Simulation summary

At the r2SCAN meta-GGA level, tetragonal Sc4SnSe3 [I4/mmm] shows an avg. Im ε_inter for λ from 800 to 2500 nm of 7.3.
At the r2SCAN meta-GGA level, tetragonal Hf2TiNbO [P4/mmm] shows an avg. Im ε_inter for λ from 800 to 2500 nm of 39.
At the r2SCAN meta-GGA level, La2Ir2Zn3 [C2/m] shows an avg. Im ε_inter for λ from 800 to 2500 nm of 34.
According to r2SCAN meta-GGA, TiPtZn [Cmcm] has an avg. Im ε_inter for λ from 800 to 2500 nm of 39.
At the r2SCAN meta-GGA level, LaPd2BiSb [P4/nmm] shows an avg. Im ε_inter for λ from 800 to 2500 nm of 30.
According to r2SCAN meta-GGA, orthorhombic MgZrAuIn [Pmmm] has an avg. Im ε_inter for λ from 800 to 2500 nm of 25.
At the r2SCAN meta-GGA level, orthorhombic MgHf2In5 [Pbam] shows an avg. Im ε_inter for λ from 800 to 2500 nm of 34.
At the r2SCAN meta-GGA level, orthorhombic CaLaNi2Ge4 [Amm2] shows an avg. Im ε_inter for λ from 800 to 2500 nm of 26.